Simulation summary

fcc Ni | GGA-PBEsol | magnetic moment 0.62 μB/atom [observed: saturation moment per atom = 0.6 μB (bulk value)]
AlB3N3P in Pmm2 | PBE+D3(BJ) | static dielectric constant 9.7
AlB2-type VB2 | LDA | near-Fermi-level density of states (DOS, window half-width ≈ 0.2 eV) 0.385 states/eV per atom | average v_F 5.111 10⁵ m/s
SiGe in P3m1, +2.4% biaxial strain in the (0001) plane | Tersoff (force field) | energy relative to the unstrained structure 14.69 meV per atom | average of the two in-plane principal stresses (tension taken as positive) 4.448 GPa
cubic BaZrO3, +0.75% [001] uniaxial strain | GGA-PBEsol | theoretical band-gap energy 2.99 eV [observed: unstrained BaZrO3 (cubic perovskite, Pm-3m): band gap = 5.3 eV]
rhombohedral CdZnNI in No. 160 | PET-OMat-S (machine-learned potential) | volume 19.5 A^3/atom
WMoTe4 in C2/m | rev-vdW-DF2 | volume 25.4 A^3/atom
rhombohedral MnCoC2O6 in No. 148, under biaxial strain of -2.25% in the (0001) plane | AM05 | maximum spin magnetic moment on a single atom 4.097 μ_B
monoclinic RuPt5GeSi5 in No. 6 | r²SCAN | near-Fermi-level density of states (DOS, window half-width ≈ 0.4 eV) 0.239 states/eV per atom
tetragonal SnSiO4 in No. 109 | r²SCAN | hole eff. mass (directional harmonic avg.) 1.457 m0
WMoO4 in P-6m2 | rev-vdW-DF2 | average electron effective mass 0.65 m0
trigonal InGa3TeSe3 in No. 156, under an applied pressure of 3 GPa | PBE+D3(BJ) | unit cell dimension a 3.809 angstrom | c-axis lattice parameter 15.80 angstrom | ρ_calc 5.759 g/cc | average nearest-neighbour interatomic distance 2.510 angstrom | shortest center-to-vertex distance in the Te coordination polyhedron 2.765 angstrom | maximum first-shell Te–neighbour separation r_max 2.765 angstrom